Co (P63/mmc), free-standing 1.1 nm thick (11-20) film, 9 atomic layers / RPBE on rescaled PBEsol geometries (remark: a lower magnetic state may have been missed) / largest local magnetic moment on any atom 1.91 μ_B / minimum atomic magnetic moment m_min (negative when opposite to the largest moment) 1.65 μ_B / net magnetic moment per 18-atom cell (sum of atomic moments) 31.10 μ_B
β-Si3N4(0001) covered with NH2 (6.0 nm⁻²) and NH (6.0 nm⁻²), band of the antisymmetric Ru-C stretch of CH bonded to two C and Ru (mixed with the skeletal bend at CH bonded to two C and Ru; one mode per cell) at the reacting site after the step Ru(chd)(CO)3 → Ru(chd)(CO)2* + CO (chd = 1,3-cyclohexadiene), in-plane cell area of 1.5 nm² / PBEsol (remark: such values missed their lab check in r2SCAN+rVV10; the product may have lower forms) / harm. freq. 330 cm^-1
OH-covered a-SiO2 with 4.1 OH sites per nm², reaction (O)2Si(OEt)2* + H2O → (O)2Si(OH)(OEt)* + EtOH (co-reactant's ligand exchange; following O-H* + Si(OEt)4 → O-Si(OEt)3* + EtOH and then O-H* + O-Si(OEt)3* → (O)2Si(OEt)2* + EtOH; the grafted Si is bonded to two O of the surface), in-plane supercell area of 1.45 nm² / r2SCAN+rVV10 (remark: one patch of a glass that a learned potential made) / outward dipole moment change Δμ per cell after the reaction step, relative to the surface before it, excluding any gas-phase product -0.36 e Å
clean hexagonal La2O3(0001) after uptake of 7.5 HBr/nm², reaction HBr(g) → HBr(surface, split or whole), surface area of 1.20 nm² per cell / HSE06//r2SCAN+rVV10 (remark: not checked against measurements; a rebuilt layer, which a real surface needn't reach) / mean energy of reaction for building up this coverage from zero -2.09 eV / ΔEr averaged over the coverage interval starting at 5.8 nm⁻² and ending at this coverage -2.45 eV
amorphous Ga-Zn oxide (Ga:Zn = 1:5), O atom (bonded to 1 Ga and 2 Zn; 3.54 Å from the defect) at an O vacancy (charge 0; the missing O was bonded to 1 Ga and 2 Zn; nearest metals Zn at 1.6 Å, Zn at 1.6 Å, Ga at 1.6 Å, Zn at 3.2 Å and Zn at 3.4 Å) / HSE06 on r2SCAN geometries (remark: such values missed their lab check; a learned potential made the glass) / ¹⁷O quadrupole coupling C_Q (eQV_zz/h) 4.37 MHz
isolated Cu adatom on Al(111) with 25% Mg in the top layer / RPBE (remark: the same calculation in r2SCAN+rVV10 missed its lab check on metal adatoms; the added element's arrangement is assumed) / ΔE_ads from the free atom (negative = exothermic) -2.534 eV
ferroelectric orthorhombic hafnia, point defect Sr_Hf, net magnetization 2 μB (q = +2), 1 μB (q = +1), metastable geometry for q = +1 / DD-r2SCAN (remark: the same atoms are lower as another defect; the host itself traps this carrier about as well) / (2+/+) level relative to the valence band maximum 1.03 eV / (2+/+) level's depth below the conduction band minimum 5.84 eV
H/Si(110) with one H atop every surface Si atom, recoil ejection of H from the surface, H on top of the slab with 1 H-Si bond to the surface, kicked 50° off the outward normal along a random unobstructed azimuth, 1.25 nm² lateral cell, 0 K / r2SCAN+rVV10 on r2SCAN geometries (remark: the same calculation in r2SCAN missed its lab check on differences between elements' cohesive energies) / single-point removal energy of neutral H with no geometry optimization 3.50 eV
chlorinated alpha-Al2O3(0001), terminal Cl at 5.1 per nm² and bridging OH at 5.1 per nm², reaction O-H* + ZrCl4 → O-ZrCl3* + HCl (first ligand exchange), in-plane supercell area of 1.37 nm² / transition-state theory on RPBE//r2SCAN+rVV10 (remark: r2SCAN+rVV10 missed its lab check on barriers) / log10 of the barrier-crossing rate in s⁻¹ per vacant site from the gas phase at 100 °C and 1 Torr -51.7 / log10 of the barrier-crossing rate in s⁻¹ per vacant site from the gas phase at 200 °C and 1 Torr -40.7 / log10 of the barrier-crossing rate in s⁻¹ per vacant site from the gas phase at 300 °C and 1 Torr -33.5 / log10 of the barrier-crossing rate in s⁻¹ per vacant site from the gas phase at 400 °C and 1 Torr -28.4
wurtzite aluminum nitride, Ge_Al–V_N center, charge -2, atom: N with 3 Al at 1.87 to 1.88 Å and 1 Ge at 2.34 Å, 1.8 Å from the defect / r2SCAN / ground-state partial charge on nitrogen from Bader analysis -2.19 e / Bader charge difference Δq of N (defective minus pristine crystal) 0.22 e
H3PO4-assisted hydrolysis of the Si–O bond in SiF3-OAl(OH)2(H2O) (aluminum silicate cluster model) in aqueous solution, 3 extra explicit H2O, [etchant] = 1 M, associative pathway / ωB97M-V/C-PCM//B3LYP-D4 (remark: this method missed its lab check; includes the metal's uptake of water; the metal may hold too few waters; forms with a further bridge, which can be much lower, were left out) / ΔG(separated reactants → reactant complex) at 25 °C -29.8 kJ mol⁻¹ / G(TS1) − G(separated reactants) for Si–O bond formation with H transfer at 25 °C -16.7 kJ mol⁻¹ / relative Gibbs energy of intermediate 1 (adduct, 25 °C, separated reactants = 0) -27.4 kJ mol⁻¹ / G(TS2) − G(separated reactants) for the Si–O bond-forming and H-transfer step at 25 °C 26.5 kJ mol⁻¹ / free energy of intermediate 2 (an adduct) with respect to the isolated reactants at 25 °C -24.8 kJ mol⁻¹ / G(INT3, adduct) − G(separated reactants) at 25 °C -15.0 kJ mol⁻¹
amorphous Ga-Zn oxide (Ga:Zn = 5:1), Ga atom (bonded to 4 O; 3.51 Å from the defect) at an O vacancy (charge 0; the missing O was bonded to 3 Ga; nearest metals Ga at 1.5 Å, Ga at 1.8 Å, Ga at 2.4 Å, Zn at 3.2 Å and Ga at 3.5 Å) / LAK on r2SCAN geometries (remark: such values missed their lab check; a learned potential made the glass; the sign means little, as η is near 1) / ⁷¹Ga quadrupolar coupling constant C_Q -21.1 MHz
HCOOH adsorbed on Ru(0001) precovered with 2,4-dimethylpentadienyl at 1.3 per nm², 1.59 nm² cell, dmpd: 2,4-dimethylpentadienyl / rev-vdW-DF2 (remark: this method missed its lab check on clean surfaces) / adsorbate binding energy (negative = attractive) -0.79 eV
BH2 adsorbed on Rh(211) precovered with 1.7 hfac per nm², 1.78 nm² cell, hfac: hexafluoroacetylacetonate / RPBE//rev-vdW-DF2 (remark: the same calculation in rev-vdW-DF2 missed its lab check on clean surfaces; the layer has a lower arrangement that the search missed; the search may have missed a lower arrangement of the layer; the clean surface's cell may differ in width) / change in adsorption energy relative to the clean surface (positive = weaker binding) 0.24 eV
amorphous HfO2 on amorphous InGaZn4O7, O atom (bonded to 2 Zn at 2.04 to 2.12 Å, 1 Hf at 2.06 Å and 1 In at 2.34 Å; 2.3 Å from the defect's centre; 1.0 Å into the amorphous InGaZn4O7 from the interface) at an O vacancy (charge 0; 0.6 Å into the amorphous InGaZn4O7 from the interface) in a stack / HSE06 (remark: one small model of the interface) / IAO atomic charge of oxygen in the electronic ground state -1.03 e
tetragonal SrTiO3 (I4/mcm), Ag on Ti's site, net spin 0 μB at charge +1 and 1 μB at charge 0 / DD-r2SCAN + one-dimensional multiphonon theory with HSE06 coupling (remark: the same atoms are lower as another defect; one charge is never the lowest (negative U); the carrier changes its orbital on the way; depends on the cell's size; may include a distortion of the host itself; from an extrapolated curve; other routes probably dominate; such values missed their lab check badly, and real capture can be far faster) / direct multiphonon electron capture cross-section at 300 K, charge state +1 6.7e-21 cm²
amorphous In-Zn oxide (In:Zn = 2:1), Zn atom (bonded to 4 O; 3.93 Å from the defect) at an O vacancy with one H 2.5 Å away (charge -1; as H on metal; the missing O was bonded to 4 In; the metals nearest to the vacant site are In at 1.6 Å, In at 1.9 Å, In at 2.4 Å, In at 2.6 Å and Zn at 3.6 Å) / HSE06 on r2SCAN geometries (remark: such values missed their lab check; a learned potential made the glass; it may ionize in a larger cell; metals trap two of the electrons, and in HSE06 such forms are almost never as stable as charge +1) / ⁶⁷Zn NQCC (C_Q) -14.2 MHz
an O vacancy near the interface of amorphous La2O3 on amorphous SiO2, 4.9 Å into the amorphous La2O3 from interface 1, at a site bonded to 4 La, Fermi level at the VBM of amorphous La2O3, against O2 molecules / r2SCAN (remark: one site in one model; includes a wider rearrangement of the stack; not converged with the cell's size; not checked against measurements) / defect formation energy in charge state +1 2.25 eV / defect formation energy in charge state 0 5.43 eV
extra Sc atom in organosilicate low-k glass (SiCOH) with one methyl group bonded to each Si, q = +1, mean over supercells / r2SCAN (remark: the glass is a bond-switching model; a saddle is unconfirmed; charge or spin leaves the guest in some cells) / Bader charge of Sc at the highest-energy point of the migration path 2.04 e / total magnetic moment at the transition state of migration 0.0 μ_B / closest-atom distance from Sc in the transition-state configuration for migration 1.80 Å / host strain energy at the saddle point of the hop 10.75 eV
4H-silicon carbide (P6_3mc), Mg_Si–C_i center, Si site with quasi-cubic stacking, spin magnetic moments of 0 μB in the +2 charge state and 1 μB in the +1 charge state, with the +2 state in a metastable atomic configuration / DD-r2SCAN (remark: it has rearranged away from the named sites; the same atoms are lower as another defect; such values missed their lab check) / vertical optical emission energy, conduction band to defect, charge +2 before capture 2.53 eV / E_opt (vertical), hole photoionization to the valence band from charge +2 0.97 eV
amorphous In-Ga-Zn oxide (In:Ga:Zn = 4:1:1), O atom (bonded to 2 In and 1 Ga at 1.85 to 2.19 Å), defect-free, quenched sample 6 / r2SCAN with semicore states (remark: such values missed their lab check; a learned potential made the glass) / ¹⁷O quadrupole coupling C_Q (eQV_zz/h) 3.77 MHz
glassy InGaZnO4, Zn atom (neighbours O at 1.89, 1.91 and 2.05 Å; H at 1.82 Å; nearest metal Zn at 3.17 Å; 1.82 Å from the defect) at an O vacancy with one H 2.7 Å away (charge 0; as H on metal; the missing O was bonded to 1 In, 1 Ga and 1 Zn; the metals nearest to the vacant site are In at 2.0 Å, Zn at 2.1 Å, Zn at 2.3 Å, Zn at 3.1 Å and In at 3.2 Å) / LAK on r2SCAN geometries (remark: a learned potential made the glass; the structure isn't a minimum in HSE06; it may ionize in a larger cell; this form is never the stable one in HSE06) / s-orbital spin population in the atom's PAW sphere 0.002 electrons / p-electron spin moment of the atom within its PAW sphere 0.009 electrons / d contribution to the atomic spin moment inside the PAW sphere 0.004 electrons
bare TiN(100) surface, O atom (in C9H21O3Ti; bonded to C and Ti, and to Ti of the surface; one of 3 alike) of the adsorbed product of the step Ti(OiPr)4 → Ti(OiPr)3* + OiPr*, adsorbed at a surface density of 0.86 × 10¹⁴ per cm² / RPBE ΔSCF on r2SCAN+rVV10 geometries (remark: its lab check passed, but had no case like this; not fully relaxed in its magnetic state; the product may have lower forms; the hole is probably overscreened in this small cell) / O 1s binding energy (referenced to the Fermi level, calibrated to one measured line) 532.21 eV
Ga_As substitutional defect near the Al2O3/In0.5Ga0.5As(001) interface (cation-terminated In0.5Ga0.5As face), site 2.6 Å inside In0.5Ga0.5As from interface 1, where the upper (001) face of In0.5Ga0.5As, terminated by cations, meets Al2O3, with 2 Ga and 2 In nearest neighbours / TASK (remark: one site in one model; one charge is only metastable; includes a wider rearrangement of the stack; not converged with the cell's size; the same calculation in HSE06 missed its lab check) / Et − Ev (0/-1), In0.5Ga0.5As 1.10 eV / Et − Ev (0/-2), In0.5Ga0.5As 0.95 eV